DFT results

## Ca2RaSb2 (space group P-3m1, trigonal), (11-20) surface, 10.3 Å film
N12 results
ionization energy: 3.4 eV

## D023 Ag3Mg, (100) surface, 4.1 Å film
EAM (force field) results
surface energy: 0.8 J/m2

## Ag8Cu, (100) film, about 9 Å thick ({731} on the underlying cubic axes), with Zn for the outermost Ag
DFT (PBEsol) results
calculated band gap: 0.0 eV

## MoO9TiW (space group P4mm, tetragonal)
DFT (PBEsol) results
remark: doubtful: two programs disagree under PBEsol
net moment: 0.2 μB/atom

## ZnPS3, neutral S vacancy (site 2 of 3) in a sheet, 30-atom cell
hybrid DFT (HSE06) results
calculated widest gap near the Fermi level: 3.608 eV
calculated gap between filled and empty levels: 3.608 eV

## GeRhTi (space group P63/mmc, hexagonal), (10-10) surface, 11.2 Å film
DFT (PBEsol) results
surface energy: 2.1 J/m2

## Nb5WC2N4 (space group Imm2), neutral N vacancy (next to 6 Nb), 24-atom cell
BEEF-vdW results
density of states within about 0.4 eV of the Fermi level: 0.304 states/eV per atom

## LaP2Pt2Sr (space group P63/mmc, hexagonal), neutral native Pt interstitial (Pt(i)), 48-atom cell
DFT (r2SCAN) results
density of states within about 0.4 eV of the Fermi level: 0.296 states/eV per atom

## Ba2CdSe3 (space group Pnma), Ga substituting for Cd, 1 in 8
DFT (r2SCAN) results
remark: doubtful
substitution energy: 0.8 eV

## Pd5ScTe (space group P4/mmm, tetragonal), substitutional P impurity at the Te site (P(Te)), 1 in 4
r²SCAN+SOC results
density of states within about 0.4 eV of the Fermi level: 0.332 states/eV per atom

## BeCdSe2 (space group Pmc21, orthorhombic), (010) surface, 7.0 Å film
r²SCAN+D3(BJ) results
calculated smallest direct gap: 2.403 eV

## ordered Cd0.8Zn0.2S0.8Te0.2 (space group R3m, rhombohedral), (11-20) surface, 8.3 Å film
DFT (r2SCAN) results
ionization energy: 5.9 eV

## AsCu3S4 (space group P-43m, cubic), substitutional Au impurity at the As site (Au(As)), 1 in 4
DFT (r2SCAN) results
lattice constant a: 5.266 Å
mean distance from the doped site to its 4 nearest neighbours: 2.421 Å
change in volume per atom: 0.391 %

## Bi2SnY4 (space group I-42d, tetragonal), neutral interstitial C (C(i)), 28-atom cell, from the pure elements
r²SCAN+rVV10 results
defect formation energy: 0.9 eV

## Na3NbSe4 (space group I-43m, cubic)
DFT (PBEsol) results
bulk modulus: 23 GPa

## PtBr2I2 (space group P-1), neutral I vacancy (site 1 of 2), 30-atom cell
BEEF-vdW results
remark: doubtful
calculated widest gap near the Fermi level: 0.222 eV